DFT results

Crystal & Symmetry & Theory & Remark & Result \\
\hline
In5As3Se3 & Pmm2 & HSE06 + spin-orbit coupling & - & intrinsic Seebeck coefficient at 600 K with DOS scattering -684 μV K⁻¹; intrinsic Seebeck coefficient at 900 K with DOS scattering -444 μV K⁻¹ \\
Ca4Bi2O & I4/mmm & r2SCAN + spin-orbit coupling & The undoped crystal's own electrons and holes change the coefficient by 10 μV/K or more up to 10¹⁸ per cm³ at 900 K, and the second set's often at heavier doping and lower temperature too. Those values hang on the gap, and on giving electrons and holes the same relaxation time. r2SCAN usually makes a gap too narrow. HSE06 gives these bands a gap of 0.87 eV & intrinsic Seebeck coefficient at room temperature with DOS scattering -186 μV K⁻¹; intrinsic Seebeck coefficient at 600 K with DOS scattering -120 μV K⁻¹; intrinsic Seebeck coefficient at 900 K with DOS scattering -69 μV K⁻¹ \\
Ba4Bi2O & P21/m & r2SCAN + spin-orbit coupling & The undoped crystal's own electrons and holes change the coefficient by 10 μV/K or more up to 10¹⁸ per cm³ at 600 K and up to 10¹⁹ at 900 K, and the second set's often at heavier doping and lower temperature too. Those values hang on the gap, and on giving electrons and holes the same relaxation time. r2SCAN usually makes a gap too narrow. HSE06 gives these bands a gap of 0.61 eV & intrinsic Seebeck coefficient at room temperature with DOS scattering -754 μV K⁻¹; intrinsic Seebeck coefficient at 600 K with DOS scattering -325 μV K⁻¹; intrinsic Seebeck coefficient at 900 K with DOS scattering -188 μV K⁻¹ \\
Bi2In4S9 & P2_1/m & r2SCAN + spin-orbit coupling & - & intrinsic Seebeck coefficient at 900 K with DOS scattering -863 μV K⁻¹ \\
delafossite CuGaO2 & R-3m & r2SCAN + spin-orbit coupling & The undoped crystal's own electrons and holes change the coefficient by 10 μV/K or more up to 10¹⁸ per cm³ at 900 K, and the second set's often at heavier doping and lower temperature too. Those values hang on the gap, and on giving electrons and holes the same relaxation time. r2SCAN usually makes a gap too narrow. HSE06 gives these bands a gap of 2.43 eV & intrinsic Seebeck coefficient at 900 K with DOS scattering -680 μV K⁻¹ \\
Sc2Te3 & R-3 & r2SCAN + spin-orbit coupling & The undoped crystal's own electrons and holes change the coefficient by 10 μV/K or more up to 10¹⁸ per cm³ at 300 K, up to 10¹⁹ at 600 K and up to 10²⁰ at 900 K, and the second set's often at heavier doping and lower temperature too. Those values hang on the gap, and on giving electrons and holes the same relaxation time. r2SCAN usually makes a gap too narrow. HSE06 gives these bands a gap of 0.56 eV & intrinsic Seebeck coefficient at room temperature with DOS scattering 289 μV K⁻¹; intrinsic Seebeck coefficient at 600 K with DOS scattering 164 μV K⁻¹; intrinsic Seebeck coefficient at 900 K with DOS scattering 128 μV K⁻¹ \\
As5Te7I & Cm & r2SCAN + spin-orbit coupling & The undoped crystal's own electrons and holes change the coefficient by 10 μV/K or more up to 10¹⁹ per cm³ at 600 K and up to 10²⁰ at 900 K, and the second set's often at heavier doping and lower temperature too. Those values, of which some even have their sign reversed, hang on the gap, and on giving electrons and holes the same relaxation time. r2SCAN usually makes a gap too narrow. HSE06 gives these bands a gap of 0.57 eV & intrinsic Seebeck coefficient at room temperature with DOS scattering -467 μV K⁻¹; intrinsic Seebeck coefficient at 600 K with DOS scattering -291 μV K⁻¹; intrinsic Seebeck coefficient at 900 K with DOS scattering -208 μV K⁻¹ \\
Cu2MgSiTe4 & I-42m & HSE06 + spin-orbit coupling & - & intrinsic Seebeck coefficient at 900 K with DOS scattering -34 μV K⁻¹ \\